DFT results

Crystal, Case, Functional, Remark, Result
amorphous SiO2 with 4.1 OH/nm², "reaction O-[C5H13O2Si]* + MoO2Cl2 → O-MoOCl2(O[C5H13O2Si])* at a full inhibitor layer of trimethoxy(propyl)silane (bound by Si(nPr)(OMe)3 + H* → SiC5H13O2* + CH4O; 2.8 per nm²), 1.45 nm² cell", HSE06-D3(BJ)//r2SCAN+rVV10, not checked against measurements; one patch of a glass that a learned potential made; the slab has a lower form, saddle-point energy relative to the isolated reactants 0.82 eV; transition-state energy relative to the adsorbed state 1.30 eV; ΔE_rxn (separated reactants → adsorbed products) -0.35 eV
bare Ru(0001), "reaction Ta(NMe2)5 → C10H29N5Ta* + H* (by C-H scission; Ta(NMe2)5 = pentakis(dimethylamido)tantalum) at a full inhibitor layer of bis(dimethylamino)dimethylsilane (bound by SiMe2(NMe2)2 → SiC6H17N2* + ½ H2; 1.9 per nm²), less one molecule per cell,, 1.57 nm² cell", r2SCAN+rVV10, not checked against measurements, "saddle-point energy relative to the isolated reactants -0.72 eV; transition-state energy relative to the adsorbed state 0.53 eV; ΔE_TS = E_TS(with inhibitor) − E_TS(without inhibitor), best site on each surface 1.42 eV; ΔE_rxn (separated reactants → adsorbed products) -1.43 eV"
PSG with a cation fraction P/(P + Si) of 1/9 (model Si32P4O74), "reaction P-O + HF → P-F + H-O of one molecule with one P-O bond, at one 1.56 Å bond picked as typical, with the attacked P bonded to 4 O, and the leaving O to 1 P and 1 Si at an angle of 143° to the bond", r2SCAN on r2SCAN+rVV10 geometries, "barely checked against measurements; the glass is a bond-switching model; other bonds change too; probably about 0.2 eV too low, to judge by coupled cluster on molecules; the highest of 3 saddles; the H passes by way of another atom; a higher saddle may lie on the way", TS energy (relative to the isolated molecule and bare glass) 1.01 eV; E_a (from the molecule's lowest state next to the bond) 1.51 eV
bare (100) face of TiN, "reaction Ru(C6H6)(chd) → Ru(chd)* + C6H6* (Ru(C6H6)(chd) = (benzene)(1,3-cyclohexadiene)ruthenium) at a full inhibitor layer of acetic acid (bound by AcOH → C2H3O2* + ½ H2; 5.6 per nm²), 1.78 nm² cell", optB88-vdW//r2SCAN+rVV10, "not checked against measurements; from a constrained structure, not a true saddle", "saddle-point energy relative to the isolated reactants 5.40 eV; transition-state energy relative to the adsorbed state 6.09 eV; ΔE_TS = E_TS(with inhibitor) − E_TS(without inhibitor), best site on each surface 6.39 eV"
Cu2O(100) with 5.6 bridging OH per nm² (a model of copper's native oxide), "reaction O-H* + Ru(tmm)(CO)3 → O-Ru(CO)3(tmm·H)* (Ru(tmm)(CO)3 = tricarbonyl(trimethylenemethane)ruthenium) at a full inhibitor layer of acetic acid (bound by AcOH + OH* → C2H3O2* + H2O; 5.6 per nm²), less one molecule per cell,, 1.43 nm² cell", HSE06-D3(BJ)//r2SCAN+rVV10, not checked against measurements; other bonds change too, "saddle-point energy relative to the isolated reactants 1.45 eV; transition-state energy relative to the adsorbed state 2.16 eV; ΔE_TS = E_TS(with inhibitor) − E_TS(without inhibitor), best site on each surface 1.13 eV; ΔE_rxn (separated reactants → adsorbed products) 1.05 eV"
amorphous Si3N4 surface with 4.3 NH2 nm⁻² and 4.3 NH nm⁻², "reaction N-H* + Mo(NMe2)4 → N-Mo(NMe2)3* + HNMe2 (Mo(NMe2)4 = tetrakis(dimethylamido)molybdenum), 1.16 nm² cell", ωB97M-V//r2SCAN+rVV10, r2SCAN+rVV10 missed its lab check on barriers; its edge-sharing tetrahedra may be unusually reactive; one patch of a glass that a learned potential made; the slab has a lower form, saddle-point energy relative to the isolated reactants -0.16 eV
amorphous Al2O3 with 7.2 OH/nm², "reaction O-[C4H12NSi]* + MoCp2H2 → O-MoH(C5H5)2* + [C4H12NSi]H (MoCp2H2 = bis(cyclopentadienyl)dihydridomolybdenum) at a full inhibitor layer of bis(dimethylamino)dimethylsilane (bound by SiMe2(NMe2)2 + H* → SiC4H12N* + C2H7N; 1.8 per nm²), 1.11 nm² cell", ωB97M-V//r2SCAN+rVV10, "not checked against measurements; from a constrained structure, not a true saddle; one patch of a glass that a learned potential made; the slab has a lower form; the true top may be higher", saddle-point energy relative to the isolated reactants 2.11 eV; transition-state energy relative to the adsorbed state 2.80 eV
amorphous HfO2 with 6.7 OH per nm², "reaction O-H* + HfCl4 → O-HfCl3* + HCl at a full inhibitor layer of trimethoxy(propyl)silane (bound by Si(nPr)(OMe)3 + H* → SiC5H13O2* + CH4O; 2.5 per nm²), 1.19 nm² cell", ωB97M-V//r2SCAN+rVV10, "not checked against measurements; from a constrained structure, not a true saddle; one patch of a glass that a learned potential made; the true top may be higher", "saddle-point energy relative to the isolated reactants 0.33 eV; transition-state energy relative to the adsorbed state 1.64 eV; ΔE_TS = E_TS(with inhibitor) − E_TS(without inhibitor), best site on each surface 1.94 eV"